{"compound": "monoclinic Sn3PbGe4Si4", "space_group": "Cm", "method": "vdW-DF-C09", "near-Fermi-level density of states (DOS, window half-width ≈ 0.4 eV) [states/eV per atom]": 0.058}
{"compound": "trigonal MgCuZn4O6", "space_group": "P3m1", "system": "biaxial ε_∥ = +3%, (0001) plane", "method": "DFT (PBE)", "remark": "doubtful: the average over energy may be far from the value at the Fermi level itself, and can even change the other way", "near-Fermi-level density of states (DOS, window half-width ≈ 0.4 eV) [states/eV per atom]": 0.242}
{"compound": "trigonal PbSi2C2Sn", "space_group": "P3m1", "system": "-1.2% strain applied along the [0001] axis", "method": "DFT-LDA", "remark": "doubtful", "near-Fermi-level density of states (DOS, window half-width ≈ 0.4 eV) [states/eV per atom]": 0.259}
{"compound": "tetragonal Lu2CoAl8", "space_group": "P4/mmm", "system": "under 12 GPa", "method": "r2SCAN meta-GGA", "near-Fermi-level density of states (DOS, window half-width ≈ 0.4 eV) [states/eV per atom]": 0.270}
{"compound": "orthorhombic NbWMo2S8", "space_group": "Pmm2", "system": "biaxial ε_∥ = -2%, (010) plane", "method": "GFN1-xTB (tight binding)", "remark": "doubtful: it relaxed to a cell whose proportions differ from the given one's by over 8%", "near-Fermi-level density of states (DOS, window half-width ≈ 0.4 eV) [states/eV per atom]": 0.279, "ΔE vs. the undeformed cell [meV per atom]": 7.848, "average in-plane stress (tensile positive) [GPa]": -3.979}
{"compound": "trigonal GeSi9C2", "space_group": "P3m1", "system": "biaxial ε_∥ = +0.75%, (0001) plane", "method": "r2SCAN meta-GGA", "near-Fermi-level density of states (DOS, window half-width ≈ 0.4 eV) [states/eV per atom]": 0.066}
{"compound": "trigonal TaNBr", "space_group": "P3m1", "system": "under 4.5 GPa", "method": "r2SCAN+rVV10", "near-Fermi-level density of states (DOS, window half-width ≈ 0.4 eV) [states/eV per atom]": 0.378}
{"compound": "delta3-molybdenum mononitride", "system": "biaxial ε_∥ = +0.8%, (0001) plane", "method": "DFT (PBEsol)", "near-Fermi-level density of states (DOS, window half-width ≈ 0.4 eV) [states/eV per atom]": 0.392, "ΔE vs. the undeformed cell [meV per atom]": 2.337, "average in-plane stress (tensile positive) [GPa]": 4.980}
{"compound": "TiTaC2", "space_group": "P2/m", "system": "+0.75% uniaxial strain along [001]", "method": "DFT (PBE)", "near-Fermi-level density of states (DOS, window half-width ≈ 0.4 eV) [states/eV per atom]": 0.293}
{"compound": "monoclinic HfWV2S8", "space_group": "P2/m", "method": "DFT (PBE)", "near-Fermi-level density of states (DOS, window half-width ≈ 0.4 eV) [states/eV per atom]": 0.652}
{"compound": "hexagonal TaCr2", "space_group": "P6_3/mmc", "system": "under 15 GPa", "method": "vdW-DF-cx", "near-Fermi-level density of states (DOS, window half-width ≈ 0.4 eV) [states/eV per atom]": 0.907}
{"compound": "orthorhombic VAsCl", "space_group": "Amm2", "system": "biaxial ε_∥ = -3%, (100) plane", "method": "vdW-DF", "near-Fermi-level density of states (DOS, window half-width ≈ 0.4 eV) [states/eV per atom]": 0.580, "spin polarization P close to the Fermi level [%]": 6.99}
{"compound": "WMoN2", "space_group": "Imm2", "system": "-1.2% uniaxial strain along [010]", "method": "DFT (PBEsol)", "near-Fermi-level density of states (DOS, window half-width ≈ 0.4 eV) [states/eV per atom]": 0.537}
{"compound": "hexagonal ZrWN2", "space_group": "P-6", "method": "r2SCAN meta-GGA", "near-Fermi-level density of states (DOS, window half-width ≈ 0.4 eV) [states/eV per atom]": 0.151}
{"compound": "monoclinic W2TiRuO8", "space_group": "Pm", "system": "biaxial ε_∥ = +1.5%, (001) plane", "method": "DFT (PBE)", "near-Fermi-level density of states (DOS, window half-width ≈ 0.4 eV) [states/eV per atom]": 0.433, "ΔE vs. the undeformed cell [meV per atom]": 4.165, "average in-plane stress (tensile positive) [GPa]": 3.924}
{"compound": "TaGeSi", "space_group": "P4mm", "system": "on the lattice of WGeSi", "method": "r2SCAN meta-GGA", "near-Fermi-level density of states (DOS, window half-width ≈ 0.4 eV) [states/eV per atom]": 0.245}